First-principles data

[r2SCAN ΔSCF on HSE06 geometries] SiO2/Si(001) stack (structure 2), O atom (bonded to 2 Si at 1.59 to 1.77 Å with an angle of 157°; 3.6 Å from the defect's centre; 1.9 Å into the amorphous SiO2 from the interface) at an O dangling bond (backed by one Si) (charge -1; 2.6 Å into the amorphous SiO2 from the interface) in a stack (remark: atoms' shifts narrowly missed their lab check; one small model of the interface): O 1s core-level shift relative to the same atom in the defect-free structure = -2.14 eV
[r2SCAN ΔSCF on HSE06 geometries] bilayer of a-Al2O3 on top of a-InGaZnO4, O atom (bonded to 1 H at 0.97 Å, 1 Al at 1.94 Å, 1 Cu at 2.09 Å and 1 Ga at 2.10 Å; bonded to the added H and Cu; 0.7 Å into the amorphous InGaZnO4 from the interface) at Cu on Ga's site with added H (charge 0; spin moment 1 μB; 1.6 Å into the amorphous InGaZnO4 from the interface) in a stack (remark: atoms' shifts narrowly missed their lab check; one small model of the interface; the mean of any spin-split line): ΔE_B(O 1s) referenced to the average line position inside the a-InGaZnO4 layer without the defect = 1.36 eV
[PBEsol ΔSCF on r2SCAN+rVV10 geometries] clean (110)-oriented RuAl surface, O atom (bonded to C and Si, and to Ru of the surface) of intact adsorbed SiMe3(OMe), at a coverage of 1.00/nm² (remark: not checked against measurements; at best metastable, as a reacted form is lower): core-level O 1s binding-energy shift (relative to O bonded to C and Si in gaseous SiMe3(OMe), after adding the adsorbate-free surface's work function) = -0.16 eV
[HSE06 ΔSCF on r2SCAN geometries] non-crystalline In–Ga–Zn oxide with [In]:[Ga]:[Zn] = 3:1:2, hydroxyl's O at interstitial H (charge +1) (remark: a learned potential made the glass; without the cell's charged background, about 0.2 eV higher per unit of positive charge; some sites aren't minima in HSE06; some sites include a lasting rearrangement of the glass): O 1s BE shift vs. the defect-free film's O mean (average of 22 sites) = 1.51 eV, ΔBE(O 1s) relative to the O mean in the defect-free film (min of 22 sites) = 0.74 eV, O 1s BE shift vs. the defect-free film's O mean (highest of 22 sites) = 2.10 eV, mean O 1s core-level binding-energy shift over the 3 sites bonded to 2 In (relative to the O mean in the defect-free film) = 1.46 eV, mean core-level binding-energy shift ΔE_B of O 1s (7 sites bonded to 2 In and 1 Zn, zero at the O average of the defect-free film) = 1.51 eV, mean O 1s core-level binding-energy shift over the 5 sites bonded to 3 In (relative to the O mean in the defect-free film) = 1.59 eV
[r2SCAN ΔSCF] amorphous Al2O3 between Mo(110) electrodes with 6.2 more O per nm², O atom (bonded to 1 Si at 1.64 Å and 2 Al at 1.82 to 1.95 Å; bonded to the added Si; 3.9 Å into the amorphous Al2O3 from the electrode's outer plane) at Si on Al's site (2.9 Å into the amorphous Al2O3 from the electrode's outer plane) in a stack (remark: atoms' shifts narrowly missed their lab check; one small model of the interface; the stack has a lower, rebuilt form; includes a wider rearrangement of the stack; the shift's zero is unsure by a few tenths of an eV): O 1s CLS vs. the mean BE 3–5.5 Å from the metal in defect-free a-Al2O3 = 1.69 eV
[PBEsol ΔSCF on r2SCAN geometries] zinc oxide (ZnO), F–vacancy defect pair (F(O)–V(Zn)), charge -1, atom: O with 3 Zn at 1.88 to 1.89 Å, 2.1 Å from the defect (remark: such values missed their lab check): O 1s core-level binding energy shift from the defect-free crystal = -1.43 eV
[LAK ΔSCF on r2SCAN geometries] underdense amorphous InGaZnO4 of density 5.53 g/cm³, O atom (neighbours Ga at 1.85 Å (which has 4 O), Ga at 1.90 Å (4 O), In at 2.16 Å (6 O)), non-defective cell, melt-quench realization 2 (remark: not checked against measurements; a learned potential made the glass): O 1s core-level shift (CLS) from the mean O binding energy in the pristine film = 0.47 eV
[r2SCAN ΔSCF on HSE06 geometries] amorphous Al2O3 on cubic bixbyite In2O3(001), O atom (bonded to 1 Al at 1.73 Å and 2 In at 2.16 to 2.23 Å; 0.2 Å into the amorphous Al2O3 from the interface) in a stack (remark: atoms' shifts narrowly missed their lab check; one small model of the interface; includes this model's interface dipole): core-level O 1s binding-energy shift (relative to the mean line inside the bixbyite In2O3) = -0.21 eV
[PBEsol ΔSCF on HSE06 geometries] o-phase Hf0.5Zr0.5O2(100) on an amorphous Al2O3 layer, O atom (bonded to 3 Al at 1.76 to 1.88 Å; 4.9 Å into the amorphous Al2O3 from the interface) in a stack (remark: atoms' shifts narrowly missed their lab check; one small model of the interface; the alloy is an ordered stand-in; includes this model's interface dipole): O 1s core-level shift relative to the mean binding energy inside orthorhombic Hf0.5Zr0.5O2 = 0.35 eV, initial-state part of the O 1s shift (relative to the mean line inside the orthorhombic Hf0.5Zr0.5O2) = -0.81 eV, final-state (screening) part of the O 1s shift (relative to the mean line inside the orthorhombic Hf0.5Zr0.5O2) = 1.16 eV
[LAK ΔSCF on r2SCAN geometries] non-crystalline In–Ga–Zn oxide with [In]:[Ga]:[Zn] = 2:1:1, O atom (neighbours In at 2.05 Å (which has 5 O), In at 2.15 Å (5 O), Zn at 2.20 Å (4 O), In at 2.23 Å (6 O); 2.61 Å from the defect) at interstitial H (charge -1; as H on metal; nearest metals Zn at 1.7 Å, In at 1.9 Å, In at 2.6 Å, Zn at 2.7 Å and In at 3.0 Å) (remark: not checked against measurements; a learned potential made the glass; usually not the lowest form at this charge; without the cell's charged background, about 0.2 eV higher per unit of positive charge): O 1s core-level shift (CLS) from the mean O binding energy in the pristine film = -0.49 eV
[HSE06 ΔSCF on r2SCAN geometries] non-crystalline In–Ga–Zn oxide with [In]:[Ga]:[Zn] = 1:3:6, O atom (neighbours Ga at 1.89 Å (which has 4 O), Ga at 1.91 Å (4 O), Zn at 2.06 Å (5 O), Zn at 2.11 Å (4 O)), non-defective cell, melt-quench realization 1 (remark: not checked against measurements; a learned potential made the glass): O 1s core-level shift (CLS) from the mean O binding energy in the pristine film = 0.60 eV
[r2SCAN ΔSCF] rutile GeO2 (P42/mnm), H at an interstitial site (H(i)), charge +1, atom: O with 1 H at 0.99 Å and 3 Ge at 2.01 to 2.06 Å, 1.0 Å from the defect (remark: such values missed their lab check): O 1s core-level binding energy shift from the defect-free crystal = 2.27 eV, initial-state contribution to the O 1s core-level shift relative to the perfect crystal = 2.05 eV, final-state term of the O 1s CLS (referenced to the defect-free bulk) = 0.22 eV
[HSE06 ΔSCF on r2SCAN+rVV10 geometries] hydroxylated monoclinic HfO2 (-111) facet with 2.3 terminal OH and 2.3 μ-OH groups per nm², O atom (in C3H9HfNO; bonded to H and Hf, and to Hf of the surface) of the adsorbed product of the step (O)2Hf(NEtMe)2* + H2O → (O)2Hf(NEtMe)(OH)* + HNEtMe (earlier: Hf(NEtMe)4 binds at O-H and loses NEtMe as HNEtMe, then the grafted group loses NEtMe as HNEtMe to another O-H), at a coverage of 0.76/nm² (remark: not checked against measurements; the product may have lower forms): ΔE_B(O 1s) relative to O bound to 2 H in H2O(g) = -3.26 eV
[r2SCAN ΔSCF on r2SCAN+rVV10 geometries] clean c-TaN(100) with a distorted structure, O atom (in C5H7O; bonded to C, and to Ta of the surface) of reacted acetylacetone (enol) (split into C5H7O (on Ta) and OH (on Ta)), at a coverage of 0.65/nm² (remark: not checked against measurements; the thin slab distorts; the surface is metastable, as it has a lower form; the slab is probably too thin, so it may be 0.4 eV off; other products may be lower): core-level O 1s binding-energy shift (relative to O bonded to C in gaseous Hacac, after adding the adsorbate-free surface's work function) = -2.40 eV, initial-state part of the O 1s shift (relative to O bonded to C in gaseous Hacac, after adding the adsorbate-free surface's work function) = 0.52 eV, final-state (screening) part of the O 1s shift (relative to O bonded to C in gaseous Hacac, after adding the adsorbate-free surface's work function) = -2.92 eV
[r2SCAN ΔSCF] cubic Y2O3 (Ia-3), Si on Y's site, charge +1, on the Y site with 6 O at 2.25 to 2.33 Å, atom: O with 3 Y at 2.14 to 2.16 Å, 3.0 Å from the defect (remark: such values missed their lab check): O 1s core-level binding energy shift from the defect-free crystal = -0.33 eV, initial-state contribution to the O 1s core-level shift relative to the perfect crystal = -0.31 eV, final-state term of the O 1s CLS (referenced to the defect-free bulk) = -0.02 eV
[r2SCAN ΔSCF] a-In-Zn-O (cation ratio In:Zn = 1:1), O atom (of a hydroxyl; neighbours In at 2.09 Å (which has 5 O), Zn at 2.21 Å (5 O), In at 2.24 Å (6 O); H at 1.005 Å; 1.0 Å from the defect) at interstitial H (charge +1; as a hydroxyl; nearest metals In at 2.5 Å, In at 2.7 Å, In at 2.7 Å, Zn at 2.8 Å and Zn at 2.9 Å) (remark: a learned potential made the glass; includes a lasting rearrangement of the glass; without the cell's charged background, about 0.2 eV higher per unit of positive charge): O 1s core-level shift (CLS) from the mean O binding energy in the pristine film = 1.46 eV
[LAK ΔSCF on r2SCAN geometries] a-Ga-Zn-O (cation ratio Ga:Zn = 5:1), O atom (neighbours Ga at 1.84 Å (which has 5 O), Zn at 1.87 Å (4 O), Ga at 1.87 Å (5 O); 2.74 Å from the defect) at an O vacancy holding one H (charge +1; as H on metal; the missing O was bonded to 3 Ga; nearest metals Ga at 1.8 Å, Ga at 2.0 Å, Ga at 2.0 Å, Zn at 3.2 Å and Ga at 3.4 Å) (remark: not checked against measurements; a learned potential made the glass; includes a lasting rearrangement of the glass; without the cell's charged background, about 0.2 eV higher per unit of positive charge): O 1s core-level shift (CLS) from the mean O binding energy in the pristine film = -0.81 eV
[HSE06 ΔSCF on r2SCAN geometries] amorphous In-Ga-Zn oxide (In:Ga:Zn = 2:1:2), O atom (neighbours Zn at 1.97 Å (which has 4 O), In at 2.11 Å (6 O), In at 2.22 Å (5 O), In at 2.34 Å (6 O); 2.72 Å from the defect) at an O vacancy holding one H (charge +1; as H on metal; the missing O was bonded to 2 In and 2 Zn; nearest metals Zn at 1.8 Å, Zn at 1.9 Å, In at 2.2 Å, In at 2.6 Å and Ga at 3.4 Å) (remark: not checked against measurements; a learned potential made the glass; without the cell's charged background, about 0.2 eV higher per unit of positive charge): O 1s core-level shift (CLS) from the mean O binding energy in the pristine film = 0.28 eV
[r2SCAN ΔSCF on HSE06 geometries] bilayer of a-SiO2 on top of a-InGaZnO4, O atom (bonded to 1 Ga at 1.86 Å and 2 In at 2.15 to 2.34 Å; 2.8 Å from the defect's centre; 1.6 Å into the amorphous InGaZnO4 from the interface) at an O vacancy with added H (charge +1; 0.4 Å into the amorphous SiO2 from the interface) in a stack (remark: atoms' shifts narrowly missed their lab check; one small model of the interface): O 1s core-level shift relative to the same atom in the defect-free structure = 0.50 eV
[r2SCAN ΔSCF] non-crystalline In–Ga–Zn oxide with [In]:[Ga]:[Zn] = 4:1:1, O atom (neighbours Zn at 1.93 Å (which has 4 O), Zn at 1.94 Å (4 O), In at 2.01 Å (5 O), Zn at 2.16 Å (5 O)), non-defective cell, melt-quench realization 1 (remark: not checked against measurements; a learned potential made the glass): O 1s core-level shift (CLS) from the mean O binding energy in the pristine film = 0.02 eV
[r2SCAN ΔSCF on HSE06 geometries] HfO2/SiO2 gate stack on Si0.75Ge0.25(001) biaxially strained to Si, O atom (bonded to 1 Si at 1.59 Å and 1 Hf at 2.01 Å with an angle of 160°; 0.1 Å into the amorphous HfO2 from the SiO2/HfO2 interface nearest the channel's lower face) in a stack (remark: atoms' shifts narrowly missed their lab check; one small model of the interface; the alloy is an ordered stand-in; includes this model's interface dipole): O 1s core-level shift relative to the mean binding energy inside the amorphous SiO2 on the channel's top face = -0.98 eV
[r2SCAN ΔSCF on r2SCAN+rVV10 geometries] bare Ru(0001) surface, O atom (in OS; bonded to S, and to Ru of the surface) of reacted SOCl2 (split into OS (on Ru) and 2 × Cl (on Ru)), at a coverage of 0.99/nm² (remark: not checked against measurements; other products may be lower): O 1s XPS chemical shift referenced to O bonded to S in the free SOCl2 molecule after addition of the adsorbate-free surface's work function = -4.33 eV, initial-state contribution to the O 1s core-level shift relative to O bonded to S in gas-phase SOCl2, with the work function of the adsorbate-free surface added = -0.67 eV, final-state contribution to the O 1s core-level shift relative to O bonded to S in gas-phase SOCl2, with the work function of the adsorbate-free surface added = -3.66 eV
[HSE06 ΔSCF on r2SCAN+rVV10 geometries] fluorine-passivated Si(100)-2×1 surface with a single F on every dimer atom, O atom (in OH; bonded to H, and to Si of the surface; donating an H bond to O) of reacted H2O2 (split into 2 × OH (on Si)), at a coverage of 0.85/nm² (remark: not checked against measurements; other products may be lower): chemical shift ΔE_b of the O 1s photoelectron line, referred to O attached to H and a second O in gas-phase H2O2 = -3.05 eV
[r2SCAN ΔSCF] monoclinic ZrO2 (P21/c), substitutional Pd impurity at the Zr site (Pd(Zr)), charge -2, atom: O with 3 Zr at 2.04 to 2.17 Å, 3.1 Å from the defect (remark: such values missed their lab check): O 1s core-level shift relative to the same site in the perfect crystal = -1.07 eV, ΔE_B(O 1s) relative to the perfect-crystal O site average = -0.84 eV, initial-state term of ΔE_B(O 1s) (defective minus perfect crystal, same site) = -1.00 eV, final-state relaxation contribution to the O 1s BE shift from the perfect-lattice value at the same site = -0.07 eV